Simulation summary

crystal  space group  system  theory  remark  e²qQ/h of ²⁷Al [MHz]  N↑ − N↓ in the atom's Voronoi cell [electrons]
alpha-Al₂O₃  No. 167  P at the Al position, charge -3, spin 1/2, about C1 symmetry, nucleus: Al with 3 O at 1.79 Å, 2.31 Å from the atom with the most spin  DD-PBE0 on HSE06 geometries  this charge is never the stable one  5.39  -0.004